According to PBEsol, a neutral Cu interstitial in La3SO3 in R-3 (28-atom cell, from the pure elements) has a formation energy of 0.8 eV.
At the PBEsol level, a neutral Sc-on-La antisite (site 1 of 2) in La3Y2ScTe6 in C2/m (36-atom cell, from the pure elements) shows a formation energy of 1.3 eV.
According to r2SCAN, Ga(Zn)^× in GaTi2Zn in P4/mmm (32-atom cell, from the pure elements) has a formation energy of -0.6 eV.
According to LDA, V(S)^× (site 4 of 4) in S7Sc5 in C2/m (36-atom cell, Sc-rich) (remark: doubtful: it includes the strain energy of another functional's geometry) has a formation energy of 0.5 eV.
At the PBEsol level, a neutral Ga-on-Ni antisite (site 3 of 5) in CrNi14Ga in P4/mmm (32-atom cell, from the pure elements) shows a formation energy of -1.2 eV.
At the MS1 level, V(Zn)^× (site 3 of 3) in Sr5Zn6 in Cmmm (33-atom cell, Sr-rich) (remark: doubtful: it includes the strain energy of another functional's geometry) shows a formation energy of 0.4 eV.
At the PET-OMat-S+D3(BJ) (machine-learned potential) level, V(Pt)^× in PtS3SeZr in P3m1 (24-atom cell, from the pure elements) shows a formation energy of 3.4 eV.
According to HSE06, V(Cr)^× (site 2 of 2) in Cr3Mo5N8 in Pmm2 (32-atom cell, from the pure elements) (remark: doubtful: it includes the strain energy of another functional's geometry) has a formation energy of -3.9 eV.
At the PBEsol level, Fe(Ag)^× in AgCuFeO4 in Imma (28-atom cell, from the pure elements) shows a formation energy of -2.0 eV.
At the LDA level, a neutral Cd vacancy (next to 4 S) in Cd2Zn2S3Te in Pm (32-atom cell, from the pure elements) (remark: doubtful: it includes the strain energy of another functional's geometry) shows a formation energy of 3.5 eV.
According to r2SCAN, a neutral Au-on-Cs antisite in CsRbAuP in Amm2 (32-atom cell, from the pure elements) has a formation energy of 0.5 eV.
According to LDA, V(Ni)^× (next to 6 Ag and 6 Ni) in Ag2Ni7 in P-31m (27-atom cell, Ni-rich) (remark: doubtful: it includes the strain energy of another functional's geometry) has a formation energy of 1.0 eV.
According to MACE-MPA-0 (machine-learned potential), V(Pt)^× (site 1 of 4) in AgFe2Pt9 in P4/mmm (48-atom cell, from the pure elements) has a formation energy of 1.0 eV.
According to SOGGA, a neutral O interstitial in Ir4Rh in R-3m (35-atom cell, Rh-rich) (remark: doubtful: it includes the strain energy of another functional's geometry) has a formation energy of 1.4 eV.
According to r2SCAN, a neutral Li interstitial in TiPtSi in Pnma (24-atom cell, from the pure elements) has a formation energy of 3.2 eV.
According to r2SCAN, Ag(La)^× in AgBiLa2 in P4/mmm (32-atom cell, from the pure elements) has a formation energy of 1.4 eV.
At the rVV10 level, V(Sb)^× in Al7P4Sb3 in R3 (42-atom cell, from the pure elements) (remark: doubtful: it includes the strain energy of another functional's geometry) shows a formation energy of 3.0 eV.
According to vdW-DF3-opt1, V(Ir)^× in IrMo3Ta4 in Pmmm (32-atom cell, from the pure elements) (remark: doubtful: it includes the strain energy of another functional's geometry) has a formation energy of 3.4 eV.
At the rev-vdW-DF2 level, V(Y)^× (site 1 of 2) in Se5SrY4 in R-3m (30-atom cell, from the pure elements) (remark: doubtful: it includes the strain energy of another functional's geometry) shows a formation energy of 0.9 eV.
According to PET-OMat-S (machine-learned potential), V(Fe)^× in L12 Fe3Ni in Pm-3m (32-atom cell, Ni-rich) has a formation energy of 1.6 eV.
At the rev-vdW-DF2 level, V(Ru)^× in GeLaPRu2 in I4mm (25-atom cell, from the pure elements) (remark: doubtful: it includes the strain energy of another functional's geometry) shows a formation energy of 1.4 eV.
At the optB88-vdW level, C(i)^× in CGaNbTi in P-6m2 (32-atom cell, from the pure elements) (remark: doubtful: it includes the strain energy of another functional's geometry) shows a formation energy of 2.5 eV.
According to r2SCAN, V(Co)^× (14-fold site) in Al2Co3Ir2Ti in P-4m2 (32-atom cell, from the pure elements) has a formation energy of 0.9 eV.
According to PBEsol, V(Si)^× (site 6 of 6) in Si6Sn in C2/m (42-atom cell, Sn-rich) has a formation energy of 1.9 eV.